compound & space group & method & result \\
\hline
AsBaPZn & Imm2 & r2SCAN+rVV10 & volume 23.7 Å³ per atom \\
NbP$_4$ (niobium phosphide) & C2/c & a learned potential, quasi-harmonic to first order, on a structure that the potential relaxed and DFT didn't & mean linear thermal expansion at 300 K by a learned potential 5.2 10⁻⁶/K; mean linear thermal expansion from 300 to 1000 K by a learned potential 6.1 10⁻⁶/K; mean Grüneisen parameter at 300 K by a learned potential 1.00; thermal pressure coefficient at 300 K by a learned potential 2.00 MPa/K \\